Calculated properties

Crystal; Symmetry; Case; Method; Remark; Result
ZrCl4 adsorbed on the clean m-HfO2(-111) surface; -; molecularly adsorbed at 0.76 per nm²; r2SCAN+rVV10; partly dissociated, with a bond stretched by over 18%; "min. d(Cl–Hf), adsorbate Cl to surface Hf 2.73 angstrom; min. d(Zr–O), adsorbate Zr to surface O 1.99 angstrom; largest adsorption-induced change in Zr-Cl bond length 0.502 angstrom"
α-quartz SiO2; -; complex formed by a C dopant on a Si site and an Al dopant on a Si site, charge -1, atom: O with 1 C at 1.32 Å and 1 Al at 1.77 Å, 1.3 Å from the defect; r2SCAN ΔSCF; such values missed their lab check; "O 1s binding energy shift with respect to the pristine bulk -1.46 eV; initial-state term of ΔEB(O 1s) (defective minus perfect crystal) -1.40 eV; final-state term of the O 1s CLS (referenced to the defect-free bulk) -0.06 eV"
interstitially O-doped asymmetric Σ75 52.2° (3 -4 0)/(2 -11 10) GB of CsCl-type RuAl; -; ML-potential energy ranking 90 of 127 (1 = lowest energy), solute loading 0.75 atoms per nm²; RPBE; not checked against measurements; solute segregation energy with respect to its preferred site in bulk RuAl (negative = favourable) 0.10 eV
4H-SiC; P63mc, #186; B dopant on a C site, 4H polytype, charge 0, spin 1/2, on the quasi-cubic site of C, about C1 symmetry, nucleus: C with 4 Si at 1.87 to 1.89 Å, 3.07 Å from the atom with the most spin; HSE; -; "isotropic ¹³C hyperfine coupling constant 3.14 MHz; ¹³C anisotropic hyperfine parameter b (A∥ = a + 2b) 2.70 MHz; net unpaired spin inside the atomic Voronoi polyhedron 0.024 electrons; s-projected spin magnetization within the atom's PAW sphere 0.001 electrons; p-projected spin magnetization within the atom's PAW sphere 0.014 electrons"
polar orthorhombic ZrO2 (space group 29) with cation-site Cr at 18.8% and compensating O vacancies on 4.69% of the O sublattice; -; fully relaxed, single Zr26Cr6O61 SQS; r2SCAN+rVV10; "the polar phase is strongly distorted; linear only in small fields"; "εr^S (static, mean) 27.8; clamped static relative permittivity along a (long axis) 21.8; static dielectric tensor component ε22 at constant strain 25.2; low-frequency dielectric constant along [001], the polar axis, at constant strain 36.2"
diamond cubic Si; Fd-3m; interstitial Au, net spin 1 μB at charge 0 and 0 μB at charge -1, in a metastable form at charge -1; HISS; "one charge is never the lowest (negative U); such values missed their lab check"; Eem^vert (h⁺ capture, initial q = -1) 1.41 eV
gas-phase reaction SeH(NHMe) → SeH + NHMe; -; -; CCSD(T)//PBE0-D3(BJ); not checked against measurements; bond dissociation enthalpy (BDE) at 298 K 218.7 kJ mol⁻¹
bare TiN(100); -; "reaction [C6H6N]* + MoO2Cl2 → Cl* + [C6H6N]MoO2Cl at a full inhibitor layer of aniline (bound by aniline → C6H6N* + ½ H2; 4.5 per nm²), 1.78 nm² cell"; optB88-vdW//r2SCAN+rVV10; not checked against measurements; reaction energy between isolated reactants and isolated products 0.09 eV
cyclo-CH2CH2CH2CH2CH adsorbed on Mo(111); -; -; RPBE//rev-vdW-DF2; the same calculation in rev-vdW-DF2 missed its lab check; formation energy referenced to gas-phase CH4 and H2 4.80 eV
Σ21 (4-21)[11-2] symmetric tilt grain boundary in rock-salt ZrN; -; -; RPBE; not checked against measurements; W_sep (work of separation) 2.02 J/m2
the gas-phase dissociative electron attachment e⁻ + LaCl2Br → LaClBr⁻ + Cl; -; -; CCSD(T)//ωB97X-D3(BJ); not checked against measurements; thermochemical threshold at 0 K 3.79 eV
strained Si0.5Ge0.5(001)-(2×1):Cl, lattice-matched in plane to Si (strain −2.0%); -; reaction H(g) + Cl* → HCl(g) (abstraction by a radical) at a surface Si atom, slab model with a 2.36 nm² lateral cell; rev-vdW-DF2//r2SCAN+rVV10; "not checked against measurements; one random arrangement of the alloy"; "adsorption energy before reaction (negative if bound) -0.05 eV; energy of the separated products relative to the separated reactants -0.50 eV; pre-desorption reaction energy, from separated reactants to adsorbed products -0.79 eV; desorption energy E_des (gaseous product) 0.28 eV"